LaTa4O12 (#229), neutral La self-interstitial (La_i), 34-atom cell, from the pure elements by PBEsol => energy of formation -9.81 eV
NbMo6 (#148), neutral vacancy on the Nb sublattice (V_Nb), 35-atom cell, Nb-rich by HSE06 (remark: doubtful: it includes the strain energy of another functional's geometry) => energy of formation 4.33 eV
PdNiZn5 (P4/mmm), neutral Ni vacancy, 28-atom cell, from the pure elements by HSE06 (remark: doubtful: it includes the strain energy of another functional's geometry) => energy of formation 0.70 eV
Nb4Pt5Sn5 (#82), neutral vacancy on the Pt sublattice (V_Pt) (8-fold site), 28-atom cell, from the pure elements by r2SCAN+D3(BJ) (remark: doubtful: it includes the strain energy of another functional's geometry) => energy of formation 4.45 eV
YAuBi2 (P4/mmm), neutral Bi vacancy, 32-atom cell, from the pure elements by PBEsol => energy of formation 0.53 eV
V6WGe (#38), neutral vacancy on the vanadium sublattice (v_V) (site 1 of 4), 32-atom cell, from the pure elements by r2SCAN => energy of formation 2.75 eV
Mn2FeGe3 (#65), neutral vacancy on the Ge sublattice (V_Ge) (site 1 of 2), 36-atom cell, from the pure elements by PBEsol => energy of formation 3.49 eV
YRuIrSi2 (#119), neutral vacancy on the Y sublattice (V_Y), 25-atom cell, from the pure elements by HSE06 (remark: doubtful: it includes the strain energy of another functional's geometry) => energy of formation 5.43 eV
Ni3ZnSi2 (#191), neutral vacancy on the Si sublattice (V_Si), 36-atom cell, from the pure elements by WC (remark: doubtful: it includes the strain energy of another functional's geometry) => energy of formation 3.09 eV
TiIrP (Pnma), neutral O interstitial, 24-atom cell, from the pure elements by HSE06 (remark: doubtful: it includes the strain energy of another functional's geometry) => energy of formation -0.42 eV
La3YSb4 (Cmmm), neutral La vacancy (site 1 of 2), 32-atom cell, from the pure elements by r2SCAN => energy of formation 6.05 eV
AuCr4GaS8 (#216), neutral vacancy on the Cr sublattice (V_Cr), 28-atom cell, from the pure elements by r2SCAN+rVV10 (remark: not the ground state) => energy of formation 4.41 eV
MgZn7SSe7 (#8), neutral Cu interstitial (Cu_i), 32-atom cell, from the pure elements by LDA (remark: doubtful: it includes the strain energy of another functional's geometry) => energy of formation 2.47 eV
Ca2Au4Ga3Sn (#115), neutral vacancy on the Au sublattice (V_Au) (site 2 of 3), 30-atom cell, from the pure elements by r2SCAN+SOC => energy of formation 1.06 eV
PdCo7Si2Ge2 (#6), neutral B interstitial (B_i), 24-atom cell, from the pure elements by r2SCAN+rVV10 => energy of formation 1.30 eV
Y3InN2 (#194), neutral Y antisite on the In site (Y_In), 36-atom cell, from the pure elements by r2SCAN => energy of formation 1.86 eV
Sn5Ge6C (#8), neutral C self-interstitial (C_i), 36-atom cell, from the pure elements by r2SCAN => energy of formation 1.21 eV
CaAu6Si2 (P4/mmm), neutral Si-on-Au antisite (8-fold site), 36-atom cell, from the pure elements by PBEsol => energy of formation 0.49 eV
Ti3GeO8 (P2), neutral Ge-on-Ti antisite (site 3 of 3), 24-atom cell, from the pure elements by HSE06 => energy of formation 4.87 eV
K2NbRuO6 (#225), neutral vacancy on the K sublattice (V_K), 30-atom cell, from the pure elements by r2SCAN => energy of formation 3.97 eV
LaZnAl2Si (I4mm), neutral La vacancy, 25-atom cell, from the pure elements by AM05 (remark: doubtful: it includes the strain energy of another functional's geometry) => energy of formation 3.57 eV
Ca8Y (#139), neutral vacancy on the Ca sublattice (V_Ca) (next to 10 Ca and 2 Y), 27-atom cell, Ca-rich by PBEsol => energy of formation 1.28 eV
CsKSb3 (#69), neutral vacancy on the Sb sublattice (V_Sb) (8-fold site), 30-atom cell, from the pure elements by PET-OMat-S (machine-learned potential) => energy of formation 0.83 eV
Sn4Ge4SSe7 (Pm), neutral Sn vacancy (site 3 of 3), 32-atom cell, from the pure elements by LDA => energy of formation 1.75 eV